Task: estimate the r2SCAN result for an As dopant on a Zn site in TeZn (q = +1).
Answer: displacement of As from the lattice site 0.00 Å